Computed values

Interstitial Mg in wurtzite AlN (P63mc) (neutral) was studied in GGA-PBEsol, where its minimum principal value of the onsite force-constant tensor Φii of the magnesium atom equals 12.0 eV/Å², its middle eigenvalue of the on-site force-constant matrix of Mg equals 12.8 eV/Å² and its on-site force constant of Mg along the stiffest direction equals 18.1 eV/Å².